Simulation summary

We ran r²SCAN on NiCu2In in P4/mmm and found that its mean density of states in a window of roughly ±0.4 eV centred on EF is 0.433 states/eV per atom. When Se4Zr5 in I4/m, #87 is calculated with AM05 (remark: doubtful: it includes the strain energy of another functional's geometry), the formation enthalpy is -1.2 eV/atom. When O8PdPtTc2 in P-1, #2 is calculated with SevenNet-0 (machine-learned potential), the transverse acoustic velocity vT in polycrystalline form is 2.692 km s⁻¹ and the ΘD (elastic) is 402.8 K. We ran HISS on GdV4Mn3O12 in Im-3 and found that its largest on-site spin moment is 7.011 Bohr magnetons. When a (001)-oriented surface of CaO6V2 in C2/c, #15 (t_film = 8.3 Å) is calculated with HSE, the γ_surf is 0.6 J/m². When a (100)-oriented surface of PtS4Y5 in I4/mmm, #139 (t_film = 7.8 Å) is calculated with vdW-DF-cx, the mean density of states in a window of roughly ±0.2 eV centred on EF is 0.645 states/eV per atom. When a vanadium-for-Ti substitution (site 1 of 2) in hexagonal BaO3Ti (1 out of 6) is calculated with r²SCAN (remark: doubtful: the cell's symmetry or starting geometry may have kept it from a lower structure), the energy of substitution is 2.4 eV. We ran HSE on a (100)-oriented surface of Al4CoGe2Sc2 in I4/mmm, #139 (t_film = 6.0 Å) and found that its calculated energy band gap is 0.0 eV. We ran GGA-PBEsol on N9Ta16V2 in Cm, #8 (distant pair) and found that its mean density of states in a window of roughly ±0.4 eV centred on EF is 0.412 states/eV per atom and its E(pair) − E(isolated defects) is -0.050 eV. We ran HSE on the Cd_Mg defect in Ag5CaMg in I-4m2, #119 (1 out of 4) and found that its mean density of states in a window of roughly ±0.4 eV centred on EF is 0.289 states/eV per atom. We ran GGA-PBEsol on InPtTi in P-62m, #189 and found that its total magnetic moment per atom is 0.1 μB/atom. When AsRuSb in P2_1/c, #14 is calculated with HISS+SOC, the calculated energy band gap is 1.0 eV. We ran r²SCAN on the P_As defect (site 3 of 5) in ordered In0.25Ga0.75As0.625Sb0.375 in P3m1, #156 (1 out of 15) and found that its energy of substitution is 0.1 eV. We ran r²SCAN on Pb substituting for Nb in Nb2C in P-3m1 (1 in 18) and found that its cell length a is 3.143 Å, its c is 5.026 Å, its avg. dopant–NN distance (3 neighbors) is 2.545 Å and its relative change in mean atomic volume is 1.573 %. When a neutral La vacancy in La2Au3Zn6 in P31m (33-atom cell) is calculated with HSE, the mean density of states in a window of roughly ±0.4 eV centred on EF is 0.466 states/eV per atom. When Mg2O8OsRu in P2, #3 is calculated with HSE (remark: doubtful), the total magnetic moment per atom is 0.2 μB/atom.